DFT results

r2SCAN meta-GGA run on Cd3S2Te (Cm), Se substituting for S (site 4 of 4), 1 in 12 finished: a = 16.01 Å, cell length b = 4.335 Å, cell length c = 10.25 Å, avg. dopant–NN distance (4 neighbors) = 2.663 Å, relative change in volume per atom = 0.731 %
r2SCAN meta-GGA run on GePd2 (I4/mmm, No. 139) finished: a = 4.000 Å, cell length c = 6.163 Å, density ρ = 9.615 g cm⁻³, mean nearest-neighbor separation = 2.525 Å, closest atom–atom distance = 2.525 Å; vs experiment: GePd2 (Fe2P type, P-62m): density = 10.69 g/cm³ (X-ray density)
r2SCAN meta-GGA run on HfPd2PtTe8 (P3m1, No. 156) finished: a = 4.036 Å, cell length c = 23.66 Å
r2SCAN meta-GGA run on C6Si5Ti (R3, No. 146), In_Ti, site fraction 1/4 finished: a = 5.458 Å, cell length c = 15.19 Å, avg. dopant–NN distance (4 neighbors) = 2.164 Å, relative change in volume per atom = 1.059 %
r2SCAN meta-GGA run on AlTi4 (Imma, No. 74) finished: a = 4.463 Å, cell length b = 5.593 Å, cell length c = 13.26 Å, density ρ = 4.383 g cm⁻³, mean nearest-neighbor separation = 2.691 Å, closest atom–atom distance = 2.610 Å
r2SCAN meta-GGA run on InSiTe3, 2D form finished: a = 7.119 Å, geometric thickness (center to center of the outermost atoms) = 3.775 Å
r2SCAN meta-GGA run on SrHF (P4/nmm), Br substituting for F, 1 in 8 finished: a = 4.239 Å, cell length c = 5.976 Å, avg. dopant–NN distance (4 neighbors) = 2.803 Å, relative change in volume per atom = 8.639 %
r2SCAN meta-GGA run on Al3Cu2Sc (P6/mmm, No. 191), Hf_Sc, 11.1% Hf doping finished: a = 5.201 Å, cell length c = 3.977 Å, avg. dopant–NN distance (18 neighbors) = 3.162 Å, relative change in volume per atom = -0.301 %
r2SCAN meta-GGA run on B1 tantalum monocarbide, Na_Ta, site fraction 1/27 finished: a = 4.466 Å, avg. dopant–NN distance (6 neighbors) = 2.302 Å, relative change in volume per atom = 0.252 %
r2SCAN meta-GGA run on Ni2Sc2Si (Immm, No. 71), Ga_Si, 16.7% Ga doping finished: a = 3.940 Å, cell length b = 4.992 Å, cell length c = 7.799 Å, avg. dopant–NN distance (4 neighbors) = 2.410 Å, relative change in volume per atom = 0.538 %
r2SCAN meta-GGA run on GeIn2N4Zn (I-42m, No. 121), Au_Zn, site fraction 1/4 finished: a = 4.842 Å, cell length c = 9.292 Å, avg. dopant–NN distance (4 neighbors) = 2.265 Å, relative change in volume per atom = 1.749 %
HSE06 hybrid DFT run on Cl4Cu2Zn (I-42m, No. 121) finished: a = 5.513 Å, cell length c = 10.59 Å, density ρ = 3.448 g cm⁻³, mean nearest-neighbor separation = 2.309 Å, closest atom–atom distance = 2.290 Å
r2SCAN meta-GGA run on ordered Mg0.25Zn0.75O (P21/m, No. 11) finished: a = 5.203 Å, cell length b = 3.009 Å, cell length c = 9.974 Å, density ρ = 6.142 g cm⁻³, mean nearest-neighbor separation = 2.114 Å, angle between the a and c axes of the conventional cell = 99.98 deg
DFT (PBEsol) run on Sr2LaCoMnO7 (I4mm), N substituting for O (next to 1 Co and 1 Mn), 1 in 28 finished: a = 3.803 Å, cell length c = 19.77 Å, avg. dopant–NN distance (2 neighbors) = 1.855 Å, relative change in volume per atom = 0.388 %
HSE06 hybrid DFT run on Br2ClCs4H (P2/m, No. 10), I_Br (site 2 of 2), site fraction 1/8 finished: a = 8.689 Å, cell length b = 5.017 Å, cell length c = 8.732 Å, avg. dopant–NN distance (6 neighbors) = 3.806 Å, relative change in volume per atom = 0.994 %
DFT (PBEsol) run on Al2FeMnRh4 (P4/mmm, No. 123) finished: a = 4.212 Å, cell length c = 5.954 Å
r2SCAN meta-GGA run on Br2CrFIn (P4/mmm, No. 123) finished: a = 5.473 Å, cell length c = 3.934 Å
DFT (PBEsol) run on indium(III) antimonide-IV (Cmcm, No. 63), Se_Sb (6-fold site), site fraction 1/12 finished: a = 6.017 Å, cell length b = 6.134 Å, cell length c = 17.65 Å, avg. dopant–NN distance (6 neighbors) = 2.980 Å, relative change in volume per atom = -0.323 %
r2SCAN meta-GGA run on La2Ni2O5 (C2/c, No. 15), S_O (4-fold site), site fraction 1/20 finished: a = 7.884 Å, cell length b = 7.795 Å, cell length c = 7.719 Å, avg. dopant–NN distance (2 neighbors) = 2.161 Å, relative change in volume per atom = 4.189 %
r2SCAN meta-GGA run on As3Ga5InSb3 (P1, No. 1), Hg_Ga (site 4 of 5), site fraction 1/20 finished: a = 4.221 Å, cell length b = 7.361 Å, cell length c = 11.16 Å, avg. dopant–NN distance (4 neighbors) = 2.711 Å, relative change in volume per atom = 0.607 %
r2SCAN meta-GGA run on KSe (P-62m), Rb substituting for K (site 1 of 2), 1 in 18 finished: a = 8.949 Å, cell length c = 6.057 Å, avg. dopant–NN distance (6 neighbors) = 3.388 Å, relative change in volume per atom = 0.747 %
r2SCAN meta-GGA run on BaSbAs2 (C2/m) finished: a = 10.39 Å, cell length b = 8.050 Å, cell length c = 6.295 Å, density ρ = 5.597 g cm⁻³, mean nearest-neighbor separation = 2.725 Å, angle between the a and c axes of the conventional cell = 112.8 deg
r2SCAN+rVV10 run on MoS3Te5W3 (P1, No. 1) finished: a = 3.390 Å, cell length b = 5.869 Å, cell length c = 14.15 Å
r2SCAN meta-GGA run on GaIr2Ni4Si (P-4m2, No. 115), Co_Si, site fraction 1/4 finished: a = 3.770 Å, cell length c = 6.783 Å, avg. dopant–NN distance (12 neighbors) = 2.545 Å, relative change in volume per atom = 0.159 %
r2SCAN meta-GGA run on CoNi (I41/amd, No. 141) finished: a = 3.557 Å, cell length c = 6.719 Å
r2SCAN meta-GGA run on ordered BaSe0.5Te0.5 (Pmmn, No. 59) finished: a = 4.827 Å, cell length b = 6.882 Å, cell length c = 9.714 Å
r2SCAN meta-GGA run on Ag2HgGeTe4 (I-4) finished: a = 6.430 Å, cell length c = 12.51 Å
DFT (PBEsol) run on MgV2O6 (C2/m), Nb substituting for V, 1 in 12 (remark: doubtful: a label or description may not fit the structure that was computed) finished: a = 9.916 Å, cell length b = 3.474 Å, cell length c = 7.030 Å, avg. dopant–NN distance (5 neighbors) = 1.925 Å, relative change in volume per atom = 1.118 %
r2SCAN meta-GGA run on ordered Zr0.625Ti0.375N (P4/mmm, No. 123), Nb_Zr (site 3 of 3), 20% Nb doping finished: a = 3.153 Å, cell length c = 17.77 Å, avg. dopant–NN distance (6 neighbors) = 2.255 Å, relative change in volume per atom = -1.494 %
r2SCAN meta-GGA run on LaPt4Zn (Cmmm, No. 65), Cu_Zn, site fraction 1/6 finished: a = 5.531 Å, cell length b = 8.935 Å, cell length c = 4.428 Å, avg. dopant–NN distance (8 neighbors) = 2.642 Å, relative change in volume per atom = -0.274 %
r2SCAN meta-GGA run on CoRhV6 (Pm-3, No. 200), Ni_Co, site fraction 1/4 finished: a = 4.688 Å, avg. dopant–NN distance (12 neighbors) = 2.626 Å, relative change in volume per atom = 0.144 %
DFT (PBEsol) run on PrC3O6H3 (R3m), P substituting for O (3-fold site), 1 in 12 finished: a = 11.12 Å, cell length c = 4.117 Å, mean dopant–nearest-neighbour distance = 1.692 Å, relative change in volume per atom = 6.082 %